Computed values

formula & symmetry & case & theory & remark & result \\
\hline
monoclinic LiSb3O8 & P21/c, no. 14 & Zn incorporated on the Li sublattice, substitution level 1/4 & GGA-PBEsol & - & theoretical widest band gap in the vicinity of the Fermi level 0.926 eV; theoretical E_LUMO − E_HOMO 0.000 eV \\
tetragonal Al2AgLiS4 & I-4, no. 82 & P incorporated on the S sublattice, substitution level 1/16 & r²SCAN+D3(BJ)-ATM & - & theoretical widest band gap in the vicinity of the Fermi level 2.190 eV; theoretical E_LUMO − E_HOMO 0.742 eV \\
In3Ga2Al3P8 & Pm & Tl substituting for In (site 2 of 3), 8.33% Tl & HSE & - & theoretical widest band gap in the vicinity of the Fermi level 1.957 eV; theoretical E_LUMO − E_HOMO 1.957 eV \\
MgZn2SSe2 & Cm & Te substituting for Se (site 3 of 4), 1 in 8 & evGW0@r²SCAN & - & theoretical widest band gap in the vicinity of the Fermi level 3.089 eV; theoretical E_LUMO − E_HOMO 3.089 eV \\
SrScPO & Pmc21 & neutral O vacancy, 32-atom cell & DD-RSH-CAM & doubtful & theoretical widest band gap in the vicinity of the Fermi level 1.690 eV \\
monoclinic ThLi2Cs2Se4 & C2/m, no. 12 & neutral Se vacancy (3-fold site), 27-atom host supercell & DD-r²SCANH & - & theoretical widest band gap in the vicinity of the Fermi level 2.087 eV; theoretical E_LUMO − E_HOMO 1.180 eV; net spin magnetic moment per cell 0.000 Bohr magnetons; maximum local spin moment 0.063 Bohr magnetons \\
monoclinic GeSi2N4 & P21/m, no. 11 & - & HSE & - & theoretical widest band gap in the vicinity of the Fermi level 5.315 eV; theoretical E_LUMO − E_HOMO 5.315 eV \\
2H delafossite copper(I) aluminate & - & Pt incorporated on the Cu sublattice, substitution level 1/8 & HSE & - & theoretical widest band gap in the vicinity of the Fermi level 1.178 eV; theoretical E_LUMO − E_HOMO 0.311 eV; net spin magnetic moment per cell 1 Bohr magnetons; maximum local spin moment 0.286 Bohr magnetons \\